First-principles data

According to G0W0@ωB97X-D3(BJ)//ωB97X-D3(BJ), gaseous ZnMe2(NHMe2) (name: (dimethylamine)dimethylzinc) (remark: not checked against measurements) has a negative of the energy of occupied level 14 relative to vacuum, counted from the highest, degenerate levels grouped of 21.7 eV, a negative of the energy of occupied level 15 relative to vacuum, counted from the highest, degenerate levels grouped of 23.6 eV and a negative of the energy of occupied level 16 relative to vacuum, counted from the highest, degenerate levels grouped of 29.1 eV.

At the G0W0@ωB97X-D3(BJ)//ωB97X-D3(BJ) level, gaseous ZnMe2(OMe2) (name: (dimethyl ether)dimethylzinc) (remark: not checked against measurements) shows a negative of the energy of occupied level 14 relative to vacuum, counted from the highest, degenerate levels grouped of 21.3 eV, a negative of the energy of occupied level 15 relative to vacuum, counted from the highest, degenerate levels grouped of 21.9 eV, a negative of the energy of occupied level 16 relative to vacuum, counted from the highest, degenerate levels grouped of 24.1 eV and a negative of the energy of occupied level 17 relative to vacuum, counted from the highest, degenerate levels grouped of 32.6 eV.

At the G0W0@ωB97X-D3(BJ)//ωB97X-D3(BJ) level, gaseous InMe2Ph (name: dimethyl(phenyl)indium) (remark: not checked against measurements) shows a negative of the energy of occupied level 14 relative to vacuum, counted from the highest, degenerate levels grouped of 21.4 eV, a negative of the energy of occupied level 15 relative to vacuum, counted from the highest, degenerate levels grouped of 23.0 eV, a negative of the energy of occupied level 16 relative to vacuum, counted from the highest, degenerate levels grouped of 23.4 eV, a negative of the energy of occupied level 17 relative to vacuum, counted from the highest, degenerate levels grouped of 23.7 eV, a negative of the energy of occupied level 18 relative to vacuum, counted from the highest, degenerate levels grouped of 23.8 eV and a negative of the energy of occupied level 19 relative to vacuum, counted from the highest, degenerate levels grouped of 23.8 eV.

According to G0W0@ωB97X-D3(BJ)//ωB97X-D3(BJ), gaseous Mg(NEt2)(OH) (name: (diethylamido)(hydroxo)magnesium) (remark: not checked against measurements) has a negative of the energy of occupied level 14 relative to vacuum, counted from the highest, degenerate levels grouped of 19.0 eV, a negative of the energy of occupied level 15 relative to vacuum, counted from the highest, degenerate levels grouped of 20.1 eV, a negative of the energy of occupied level 16 relative to vacuum, counted from the highest, degenerate levels grouped of 22.8 eV, a negative of the energy of occupied level 17 relative to vacuum, counted from the highest, degenerate levels grouped of 24.4 eV, a negative of the energy of occupied level 18 relative to vacuum, counted from the highest, degenerate levels grouped of 26.9 eV and a negative of the energy of occupied level 19 relative to vacuum, counted from the highest, degenerate levels grouped of 29.0 eV.